DFT (PBEsol) run on Q³ α-cristobalite SiO2(101) surface (4.9 SiOH nm⁻²), band of the bend of OH bonded to Si (mixed with the Si-O stretch of OH bonded to Si; motion of the slab's own bonds; the lower in wavenumber of 2 such; 2 modes per cell) at the reacting site before the step Zn-O-H* + HfCl4 → Zn-O-HfCl3* + HCl (earlier: ZnMe2 binds at O-H and loses Me as CH4, then H2O replaces the grafted group's Me with OH, releasing CH4), simulation cell of 1.6 nm² (remark: not checked against measurements) finished: IR intensity per cell with the field normal to the surface = 33 km/mol
r²SCAN+rVV10 run on β-Si3N4(0001) with 6.0 NH2 and 6.0 NH per nm², band of the scissor of CH2 bonded to C and Si (one mode per cell) at the reacting site after the step N-H* + Si(nPr)(OMe)3 → N-Si(nPr)(OMe)2* + MeOH, 1.5 nm² cell (remark: not checked against measurements; the product may have lower forms) finished: IR intensity per cell with the field normal to the surface = 1.2 km/mol
r²SCAN+rVV10 run on (110)-oriented silicon with hydrogen surface termination outside the reaction site, band of the Si-H stretch of SiH bonded to Ge and two Si (one mode per cell) at the reacting site after the step SiH2Cl2(g) → SiHCl2* + H* (at two bonded surface atoms (bare Ge and bare Ge)), simulation cell of 1.3 nm² (remark: not checked against measurements; the product may have lower forms) finished: IR intensity per cell with the field normal to the surface = 3.4 km/mol
r²SCAN+rVV10 run on hydroxyl-terminated α-Al2O3(0001) (15.3 μ-OH/nm²), band of the Al-O stretch of OH bonded to two Al (one mode per cell) at the reacting site before the step O-HfCl3* + H2O → O-HfCl2(OH)* + HCl (earlier: HfCl4 binds at O-H and loses Cl as HCl), simulation cell of 1.4 nm² (remark: not checked against measurements; less sure, as it couples to atoms that were held) finished: IR intensity per cell with the field normal to the surface = 6.5 km/mol
r²SCAN+rVV10 run on amorphous InGaZnO4 surface carrying 6.9 × 10¹⁴ OH/cm², band of the O-H stretch of OH bonded to Ga (mixed with the O-H stretch of OH bonded to In and Zr; one mode per cell) at the reacting site after the step O-ZrCl3* + H2O → O-ZrCl2(OH)* + HCl (earlier: ZrCl4 binds at O-H and loses Cl as HCl), simulation cell of 1.2 nm² (remark: not checked against measurements; one small patch, and a learned potential made the glass; other bonds also changed, which the equation doesn't show; the product may have lower forms) finished: IR intensity per cell with the field normal to the surface = 10 km/mol
rev-vdW-DF2 run on bare Mo(110), band of the wag of CH2 bonded to two Mo and O (one mode per cell) at the reacting site after the step OMe* → H2C=O* + H* (earlier: OMe is adsorbed alone), 1.1 nm² cell (remark: not checked against measurements; the product may have lower forms) finished: IR intensity per cell with the field normal to the surface = 0.2 km/mol
rev-vdW-DF2 run on uncovered (0001) face of ruthenium, band of the antisymmetric Mo-O stretch of O bonded to Mo and Ru (one mode per cell) at the reacting site before the step MoO2Cl* → MoO2* + Cl* (earlier: MoO2Cl2 dissociates at its bond to Cl), simulation cell of 1.0 nm² (remark: not checked against measurements) finished: IR intensity per cell with the field normal to the surface = 0.0 km/mol
DFT (PBEsol) run on H-saturated Ge(100)-2×1 (two H per dimer, one on each Ge), band of the N-C stretch of CH3 bonded to N (mixed with the C-C stretch of CH3 bonded to C; the lower in wavenumber of 2 such; 3 modes per cell) at the reacting site after the step Ge-H* + Hf(NEtMe)4 → Ge-Hf(NEtMe)3* + HNEtMe, simulation cell of 1.3 nm² (remark: not checked against measurements; the product may have lower forms) finished: IR intensity per cell with the field normal to the surface = 14 km/mol
rev-vdW-DF2 run on H-passivated 4H-SiC(0001) with one H per top-layer Si atom, band of the bend of SiH bonded to three C (8 modes per cell) at the reacting site after the step Si-H* + Hf(NMe2)4 → Si-Hf(NMe2)3* + HNMe2, simulation cell of 1.0 nm² (remark: not checked against measurements; the product may have lower forms; less sure, as it couples to atoms that were held) finished: IR intensity per cell with the field normal to the surface = 1.4 km/mol
rev-vdW-DF2 run on bare monoclinic HfO2(-111), band of the skeletal bend at N bonded to two C and Hf (mixed with the skeletal bend at Hf bonded to N and six O; the lower in wavenumber of 2 such; one mode per cell) at the reacting site after the step SiMe2(NMe2)2 → SiMe2(NMe2)* + NMe2*, 1.3 nm² cell (remark: not checked against measurements; the product may have lower forms; less sure, as it couples to atoms that were held) finished: IR intensity per cell with the field normal to the surface = 7.5 km/mol
DFT (PBEsol) run on uncovered (111) face of iridium, band of the bend of IrH bonded to 9 Ir (the lower in wavenumber of 2 such; one mode per cell) at the reacting site after the step Pt(MeCp)Me3 → C9H15Pt* + H* (Pt(MeCp)Me3 dissociates at a C-H bond of the ring's methyl), simulation cell of 1.0 nm² (remark: not checked against measurements; the product may have lower forms) finished: IR intensity per cell with the field normal to the surface = 0.0 km/mol
rev-vdW-DF2 run on Si0.5Ge0.5(100)-(2×1), with one H on each dimer atom, band of the umbrella of CH3 bonded to N (3 modes per cell) at the reacting site after the step Si-H* + Hf(NEtMe)4 → Si-Hf(NEtMe)3* + HNEtMe, 1.2 nm² cell (remark: not checked against measurements; one random arrangement of the alloy; the product may have lower forms) finished: IR intensity per cell with the field normal to the surface = 1.1 km/mol